Formula & Space group & Method & Remark & Enthalpy of mixing ΔH_mix from the Cm end members Ga₆P₂As₃Sb and Ga₆N₂As₃Sb [meV atom⁻¹] \\
\hline
As3 Ga6 N1 P1 Sb1 & Cm & DFT-LDA & doubtful: it includes the strain energy of another functional's geometry & -5.610 \\